First-principles data

| formula | space group | method | result | lab value |
|---|---|---|---|---|
| YZrF7 | P2_1/m, No. 11 | DFT (r2SCAN) | total magnetic moment per atom 0.00 μB/atom | - |
| epsilon-TaN | P-62m, No. 189 | DFT (PBE) | density 14.05 g/cc; decomposition energy (negative if stable) -90 meV per atom; cohesive energy 7.87 eV atom⁻¹; density of states at the Fermi energy 0.09 per eV per atom | density 13800 kg/m³, or 13.8 g/cm³ (ε, hexagonal), cohesive energy 7.8 eV per atom (hexagonal, atomization enthalpy at 298 K, thermochemical cycle) |